We ran DFT-r2SCAN on the (100) surface of NaCl-type CeN (CeN termination above CeN) and found that its work function is 1.48 eV.
When a sulfur vacancy in MgCd2S3 (Imm2) (Wyckoff 4d, x = 0, y = 0.16, z = 0.24) is calculated with DFT-HSE06, the transition level above valence band (+2/0) is 1.61 eV and the transition level below conduction band (+2/0) is 1.17 eV.